DFT results

hexagonal InAs (P6_3mc) (same cell size and shape as InP) was studied in LDA (remark: doubtful: the gap is so narrow that the bands may be inverted), where its mean electron mass equals 0.02 m_e. Experiment gives unstrained InAs (phase not stated) an electron mass of 0.023 m_e (4 K).

Ga5P2As2Sb (Imm2) was studied in r2SCAN, where its mean electron mass equals 0.08 m_e.

rhombohedral Sn2CdMgO6 (R3) was studied in PBE, where its mean electron mass equals 0.22 m_e.

Within WC, tetragonal GaScY2N4 (P4mm) (same cell size and shape as Y2ScInN4) is found to have a mean electron mass of 0.23 m_e.